Calculated properties

SnGe3Pb6 (space group I-4m2) was studied in r2SCAN, where its E_form equals 0.2 eV/atom.

Within r2SCAN, tetragonal intermetallic VNi₆Bi (space group No. 123) (-3% biaxial strain in (001), no Poisson relaxation) is found to have a mean NN distance of 2.446 angstrom, a distance from bismuth to the closest atom in its first coordination shell of 2.510 angstrom and a longest Bi–neighbour distance in the first coordination sphere of 2.682 angstrom.

Within PBEsol, rhombohedral CdGeIn₄O₈ (space group No. 160) is found to have a V/N of 14 A^3/atom.

Within r2SCAN, tetragonal Co₂NiMgN (cobalt nickel magnesium nitride) (space group No. 123) is found to have a V/N of 11 A^3/atom.